First-principles data

| crystal | symmetry | case | functional | remark | result |
|---|---|---|---|---|---|
| GeSe<sub>2</sub> | I-42d, tetragonal | W-on-Ge substitution, 1/10 substitution | optB88-vdW | doubtful: it includes the strain energy of another functional's geometry | energy of substitution 1.01 eV |
| Nb<sub>2</sub>Mo<sub>2</sub>O<sub>11</sub> | R-3m, rhombohedral | Ta-on-Mo substitution, 1/4 substitution | r2SCAN+D3(BJ) | - | lattice parameter along the a axis 5.655 angstrom; lattice parameter c 25.17 angstrom; average distance from the dopant site to its 4 nearest neighbors 1.842 angstrom; volume change per atom 0.743 % |
| SnGeSi<sub>4</sub> | I-4m2, tetragonal | (100) face, d<sub>slab</sub> = 4.0 Å, hydrogen termination | optPBE-vdW | - | ionization energy 4.93 eV |
| HfTeH<sub>2</sub> | R3m, rhombohedral | I-on-Te substitution, 1/16 substitution | rev-vdW-DF2 | doubtful: it includes the strain energy of another functional's geometry | energy of substitution 0.72 eV |
| Ba<sub>2</sub>TaAs<sub>3</sub> | - | thin (100)-oriented layer, thickness ≈ 13 Å, indices referred to the ordered cell, P substituted for the outermost As | r2SCAN | - | E<sub>vac</sub> − E<sub>F</sub> 1.92 eV |
| CsAcTe<sub>2</sub> | R-3m, rhombohedral | (11-20) face, 9.7-Å-thick slab | HSE06 | - | average nearest-neighbor distance 3.370 angstrom; separation of the film's two opposite outermost atomic planes 7.630 angstrom; shortest interatomic distance 3.169 angstrom |
| ScAg<sub>2</sub>Zn | P4mm, tetragonal | (110) face, 9.4-Å-thick slab | N12 | - | E<sub>vac</sub> − E<sub>F</sub> 3.54 eV |
| LiCdBO<sub>3</sub> | P-6, hexagonal | neutral Li antisite on the Cd site, supercell of 36 atoms | HSE06 | - | calculated maximum bandgap in the neighbourhood of the Fermi energy 3.530 eV; calculated HOMO-LUMO gap 0.000 eV; total spin moment per cell 1 Bohr magnetons; maximum site-projected spin moment 0.107 Bohr magnetons |
| Pb<sub>5</sub>SnS<sub>5</sub>Se | P3m1, trigonal | Ge-on-Sn substitution, 1/4 substitution | WC | doubtful: it includes the strain energy of another functional's geometry | energy of substitution 0.79 eV |
| Sc<sub>9</sub>Al<sub>3</sub>N<sub>2</sub> | P-3m1, trigonal | neutral N-site vacancy, supercell of 28 atoms | r2SCAN | - | D(E) averaged from about 0.4 eV below to about 0.4 eV above E<sub>F</sub> 0.853 states/eV per atom |
| Li<sub>3</sub>PS<sub>3</sub>O | Cm, monoclinic | - | MACE-MPA-0 (machine-learned potential) | - | bulk modulus B<sub>0</sub> 37 GPa |
| GeSb<sub>4</sub>S<sub>7</sub> | P2<sub>1</sub>/m, monoclinic | P-on-S substitution (site 6 of 7), 1/28 substitution | DD-RSH-CAM | doubtful: a hybrid seldom loses a moment, so this one has probably kept a false state from its start | calculated maximum bandgap in the neighbourhood of the Fermi energy 0.969 eV; calculated HOMO-LUMO gap 0.000 eV; total spin moment per cell 0.000 Bohr magnetons; maximum site-projected spin moment 0.000 Bohr magnetons |
| HfZr<sub>2</sub>Rh<sub>2</sub>NiAl<sub>3</sub> | Cm, monoclinic | neutral Hf antisite on the Rh site, supercell of 27 atoms | r2SCAN+SOC | - | D(E) averaged from about 0.4 eV below to about 0.4 eV above E<sub>F</sub> 0.521 states/eV per atom |
| ZnVO<sub>3</sub> | Cmcm, orthorhombic | - | r2SCAN | - | maximum site-projected spin moment 0.794 Bohr magnetons |
| Ag<sub>4</sub>SnBi | F-43m, cubic | In-on-Bi substitution, 1/4 substitution | r2SCAN+SOC | doubtful: it includes the strain energy of another functional's geometry | energy of substitution -0.35 eV |
| Ag<sub>2</sub>IrBr<sub>6</sub> | R-3, rhombohedral | - | HSE06+D3(BJ) | - | heat of formation -0.52 eV/atom |